When a (100) slab of ordered Cd$_{0.5}$Hg$_{0.5}$S (space group Pmn2$_{1}$) (4.2 Å film) is calculated with DFT (r2SCAN), the nearest-neighbor distance averaged over all atoms is 2.461 Å, the film thickness (nucleus to nucleus) is 2.488 Å and the smallest interatomic separation is 2.457 Å.

We ran PET-OMat-S (machine-learned potential) on zirconium scandium nitride (Zr$_{2}$ScN$_{3}$) (space group Immm) and found that its volume per atom is 11.9 Å^3/atom.

We ran HSE06@PBE on a (110) thin film of magnesium telluride (about 12 Å thick, with S for the outermost Te) and found that its calculated band gap E$_{g}$ is 1.27 eV.

We ran r2SCAN+rVV10 on a $\mathrm{C_{N}}$ center (site 4 of 4) in Ge$_{2}$HfN$_{4}$ (space group Cc) (1 in 16) and found that its total magnetization of the cell is 1 μ_B and its maximum spin magnetic moment on a single atom is 0.387 μ_B.